Computed values

Task: estimate the r²SCAN result for tetragonal CaLaAlO4 in I4mm.
Answer: formation enthalpy -3.49 eV per atom

Q: What does r²SCAN give for hexagonal BaMo2N4 in P-62c?
A: The formation enthalpy is -0.71 eV per atom.

Task: estimate the r²SCAN result for monoclinic ThPd5 in C2/m.
Answer: volume 17.3 Å^3/atom

Task: estimate the r²SCAN+rVV10 result for monoclinic ordered ZnI1.5Cl0.5 in C2.
Answer: total magnetic moment per atom 0.00 μB per atom

Task: estimate the PBEsol result for hexagonal ScCuSn in P6_3mc.
Answer: ρ_el-ph (T = 300 K, lowest-resistivity direction) 14.96 μΩ·cm, ρ_max/ρ_min over crystal directions 2.77, Ziman resistivity ρ_e-ph at T = 77 K 2.75 μΩ·cm, phonon-limited TCR at 300 K 0.37 % per K, electron mean free time in the Drude model at 300 K 54.2 fs and unscreened plasma energy ħω_p calculated with the PBEsol functional 2.18 eV

Task: estimate the isotropic Eliashberg theory in PBEsol result for PaP in Fm-3m.
Answer: T_c (isotropic Migdal–Eliashberg) 0.0 K

Task: estimate the PBE result for trigonal K3I2 in P-3m1.
Answer: volume 54.2 Å^3/atom

Task: estimate the r²SCAN with independent particles and r²SCAN's gap, where absorption reaches 1 per μm result for orthorhombic Ca3SnH2 in Cmcm.
Answer: threshold energy hν for an absorption coefficient of 1 per micron 1.07 eV

Q: What does PBEsol against the same mixture give for Li2HPO4 in Pmn21 (compare: mixture)?
A: The formation energy with respect to competing phases (PBEsol) is 36 meV atom⁻¹.

Task: estimate the r²SCAN result for monoclinic PdPtGe2Se2 in P2_1.
Answer: clamped-ion dielectric permittivity ε(∞) 24.72

Q: What does HSE06 give for monoclinic BAsO3 in Cc?
A: The calculated band-gap energy is 6.07 eV.

Q: What does r²SCAN, of the electrons alone, at long wavelengths give for monoclinic AlVO4 in C2/m?
A: The n is 2.171 and the linear birefringence is 0.301.